According to DD-PBE0 on HSE06 geometries, Nᵢ in cubic boron nitride (space group #216) (charge +1, spin 1, about D2d symmetry, nucleus: B with 4 N at 1.53 to 1.58 Å, 2.51 Å from the atom with the most spin, mean of 4 alike) has an isotropic ¹¹B hyperfine coupling a of 0.86 MHz, an axial ¹¹B hyperfine coupling b (A∥ = a + 2b) of 0.88 MHz, a quadrupole coupling eQVzz/h of ¹¹B of -0.44 MHz and a net spin on the atom (in its Voronoi cell) of 0.000 electrons.